Calculated properties

InZr4S8 (space group R-3m) by DFT-r2SCAN -> net spin moment 0.0 μB/atom